A surface Ga atom (bonded to 3 N, and to N of the adsorbate; level with the adsorbate-free surface's top heavy atom) beside reacted SiH3(NiPr2) (split into C6H16NSi (on Ga and N) and H (on Ga)) on bare GaN(10-10) (coverage 1.01 per nm²) was studied in HSE06 ΔSCF on r2SCAN+rVV10 geometries (remark: its lab check passed, but had no case like this; its calibration, in a metal, may not carry over; other products may be lower), where its BE(Ga 2p3/2) relative to E_vac of the surface prior to adsorption (single-line experimental calibration) equals 1122.00 eV.
Within PBEsol ΔSCF on r2SCAN+rVV10 geometries, a surface Ga atom (bonded to 4 O, and to C of the adsorbate; 0.3 Å above the adsorbate-free surface's top heavy atom) beside reacted hexafluorobutadiene (split into F (on Ga) and C4F5 (on Ga and O)) on bare β-Ga2O3(010) (coverage 0.73 per nm²) (remark: its lab check passed, but had no case like this; the surface is metastable, as it has a lower form; its calibration, in a metal, may not carry over; other products may be lower) is found to have a BE(Ga 2p3/2) relative to E_vac of the surface prior to adsorption (single-line experimental calibration) of 1123.28 eV.